We ran HSE06+D3 on Co1 Mn1 Se2 (R3m) and found that its largest atomic moment is 4.30 μB, its magnetisation is 0.00 T and its lead of parallel spins over the best other order is -137 meV per magnetic atom. When Ga1 Gd1 O6 U1 (P2₁) is calculated with DFT-r2SCAN, the largest atomic moment is 6.87 μB, the magnetisation is 0.00 T and the lead of parallel spins over the best other order is -1 meV per magnetic atom. We ran DFT-r2SCAN on Cu3 Fe1 Ga2 Ti2 (Pn3̄m) and found that its largest atomic moment is 2.07 μB, its magnetisation is 0.00 T, its size of the spin polarisation at Fermi level is 0.0 % and its lead of parallel spins over the best other order is -30 meV per magnetic atom. When Mn1 Pt1 Ti1 (P2₁/m) is calculated with DFT-r2SCAN, the largest atomic moment is 3.96 μB, the magnetisation is 0.00 T, the size of the spin polarisation at Fermi level is 0.0 % and the lead of parallel spins over the best other order is -36 meV per magnetic atom. When Fe1 Hf2 Pt1 (Fm3̄m) is calculated with DFT-r2SCAN (remark: the magnetic order is undecided), the largest atomic moment is 2.03 μB, the magnetisation is 0.00 T, the size of the spin polarisation at Fermi level is 0.0 % and the lead of parallel spins over the best other order is -0.9 meV per magnetic atom. We ran r2SCAN+U on Mn2 O6 Ru1 (P4₂/mnm) and found that its largest atomic moment is 2.79 μB, its magnetisation is 0.53 T and its size of the spin polarisation at Fermi level is 100 %. We ran DFT-r2SCAN on Mn3 O8 Ti3 (R3̄m) and found that its largest atomic moment is 4.11 μB, its magnetisation is 0.22 T, its size of the spin polarisation at Fermi level is 100 % and its lead of parallel spins over the best other order is -31 meV per magnetic atom. When Ce1 Fe1 Si1 (I4₁md) is calculated with DFT-r2SCAN, the largest atomic moment is 2.55 μB, the magnetisation is 0.29 T and the size of the spin polarisation at Fermi level is 58 %. When I1 Se1 Ti1 (P3m1) is calculated with r2SCAN+rVV10 (remark: the magnetic order is undecided), the largest atomic moment is 0.81 μB, the magnetisation is 0.15 T, the size of the spin polarisation at Fermi level is 100 % and the lead of parallel spins over the best other order is 4 meV per magnetic atom. When ScICl (C2/m) is calculated with r2SCAN+rVV10, the largest atomic moment is 0.54 μB, the magnetisation is 0.00 T and the lead of parallel spins over the best other order is -2 meV per magnetic atom. We ran DFT-r2SCAN on Ag1 Cr2 I1 Te3 (R3̄m) and found that its largest atomic moment is 3.24 μB, its magnetisation is 0.36 T, its size of the spin polarisation at Fermi level is 82 % and its lead of parallel spins over the best other order is 28 meV per magnetic atom. When Fe4 Li3 Mo1 O8 (C2/m) is calculated with r2SCAN+U (remark: the magnetic order is undecided), the largest atomic moment is 3.97 μB, the magnetisation is 0.08 T and the lead of parallel spins over the best other order is -17 meV per magnetic atom. When WFe4NiAl4 (Pmmn) is calculated with DFT-r2SCAN, the largest atomic moment is 1.13 μB, the magnetisation is 0.00 T and the size of the spin polarisation at Fermi level is 0.0 %. We ran DFT-r2SCAN on Na1 Se2 V1 (R3̄m) and found that its largest atomic moment is 1.87 μB, its magnetisation is 0.28 T and its lead of parallel spins over the best other order is 0.0 meV per magnetic atom. We ran r2SCAN+U on Rb2WF6 (P-3m1) (remark: the magnetic order is undecided) and found that its largest atomic moment is 0.95 μB, its magnetisation is 0.15 T and its lead of parallel spins over the best other order is 0.0 meV per magnetic atom. When Ba2 Ir1 Na1 O6 (Fm3̄m) is calculated with DFT-r2SCAN, the largest atomic moment is 0.72 μB, the magnetisation is 0.00 T, the size of the spin polarisation at Fermi level is 0.0 % and the lead of parallel spins over the best other order is -15 meV per magnetic atom. When F1 Fe1 O1 (Imma) is calculated with r2SCAN+U, the largest atomic moment is 3.63 μB, the magnetisation is 0.00 T and the lead of parallel spins over the best other order is -363 meV per magnetic atom. In experiments on F1 Fe1 O1 (tetragonal, P42/mnm), the ordered moment is 4.8 μB (for Fe, neutron diffraction). When Ag1 Br6 Mn1 Ru1 (P312) is calculated with r2SCAN+U+rVV10, the largest atomic moment is 4.52 μB, the magnetisation is 0.00 T and the lead of parallel spins over the best other order is -3 meV per magnetic atom. We ran DFT-r2SCAN on Be3 Fe1 Mn2 (R3̄m) and found that its largest atomic moment is 3.33 μB, its magnetisation is 0.00 T, its size of the spin polarisation at Fermi level is 0.0 % and its lead of parallel spins over the best other order is -73 meV per magnetic atom. When Ca1 Mn2 N2 (Imm2) is calculated with DFT-r2SCAN, the largest atomic moment is 2.91 μB, the magnetisation is 0.00 T and the lead of parallel spins over the best other order is -185.5 meV per magnetic atom. When Cu3 F4 H2 O2 (P2₁/c) is calculated with DFT-r2SCAN, the largest atomic moment is 0.71 μB, the magnetisation is 0.00 T and the lead of parallel spins over the best other order is -21 meV per magnetic atom. When Cr1 Fe5 K1 S7 (Cm) is calculated with DFT-r2SCAN, the largest atomic moment is 3.15 μB, the magnetisation is 0.00 T and the lead of parallel spins over the best other order is -169 meV per magnetic atom. When Bi2 Mn1 Zr6 (P6̄2m) is calculated with DFT-r2SCAN, the largest atomic moment is 3.02 μB, the magnetisation is 0.00 T, the size of the spin polarisation at Fermi level is 0.0 % and the lead of parallel spins over the best other order is -15 meV per magnetic atom. We ran r2SCAN+U on Rb2MnPdF6 (Fm-3m) and found that its largest atomic moment is 4.27 μB and its magnetisation is 0.52 T. We ran r2SCAN+rVV10 on CoMoCl5 (P4/n) and found that its largest atomic moment is 2.43 μB and its magnetisation is 0.00 T. We ran DFT-r2SCAN on I1 Li1 Mn1 O6 (P312) and found that its largest atomic moment is 2.47 μB, its magnetisation is 0.00 T and its lead of parallel spins over the best other order is -6 meV per magnetic atom. We ran DFT-PBEsol on Co1 Fe1 Y1 (Imma) and found that its largest atomic moment is 2.10 μB, its magnetisation is 0.71 T, its size of the spin polarisation at Fermi level is 47 % and its lead of parallel spins over the best other order is 31 meV per magnetic atom. We ran DFT-r2SCAN on Mn1 Ni2 O6 Te1 (R3) and found that its largest atomic moment is 4.09 μB, its magnetisation is 0.00 T and its lead of parallel spins over the best other order is -36 meV per magnetic atom. When La5Ni24Rh2Ir6 (P6/mmm) is calculated with DFT-r2SCAN, the largest atomic moment is 0.80 μB, the magnetisation is 0.38 T, the size of the spin polarisation at Fermi level is 51 % and the lead of parallel spins over the best other order is 6 meV per magnetic atom. We ran DFT-r2SCAN on Ge1 Mn2 Ni2 Te1 (P4̄m2) and found that its largest atomic moment is 3.85 μB, its magnetisation is 0.98 T, its size of the spin polarisation at Fermi level is 59 % and its lead of parallel spins over the best other order is 103 meV per magnetic atom. When Sr2EuGa6 (P6/mmm) is calculated with DFT-r2SCAN, the largest atomic moment is 6.86 μB, the magnetisation is 0.36 T, the size of the spin polarisation at Fermi level is 26 % and the lead of parallel spins over the best other order is 8 meV per magnetic atom. We ran r2SCAN+U on Mg1 O5 V4 (I4/m) and found that its largest atomic moment is 2.18 μB, its magnetisation is 0.00 T and its lead of parallel spins over the best other order is -296 meV per magnetic atom.